First-principles data

| formula | space group | system | experiment | functional | remark | result |
|---|---|---|---|---|---|---|
| Co₆Hf₂B | - | slab model of the (111) surface, ~9 Å thick, indexed on the ordered crystal's axes, outermost Co replaced by Fe | - | r²SCAN | - | work function 4.69 eV |
| ordered FeSi₀.₇₅Ge₁.₂₅ | C2 | - | - | PET-OMat-S (machine-learned potential) | - | formation energy -0.06 eV/atom |
| Al₂Zr₃(100) | P4₂/mnm | film 7.6 angstroms in thickness | bulk Al2Zr3 (P42/mnm): band gap 0 eV (metallic, no gap) | PBEsol | - | calculated band gap 0.00 eV |
| Sc₃SiSe₂ | C2/c | Hᵢ⁰, relative to the pure elements, supercell of 36 atoms | - | r²SCAN+D3(BJ)-ATM | doubtful: it includes the strain energy of another functional's geometry | formation energy 0.38 eV |